Formula, Symmetry, Theory, E_f [eV atom⁻¹]
TaRuPt4Si, No. 123, r2SCAN, -0.73
NaLiTa2O6, No. 137, r2SCAN, -2.91
Ca4BeSi2N6, No. 70, r2SCAN, -1.24
ScNbH4, No. 123, r2SCAN, -0.51